DFT results

Within HSE, MgGeAsP [I212121] (remark: doubtful: it includes the strain energy of another functional's geometry) is found to have a MgGeP$_{2}$–MgGeAs$_{2}$ mixing energy (I-42d endmembers as reference) of 5.004 meV per atom.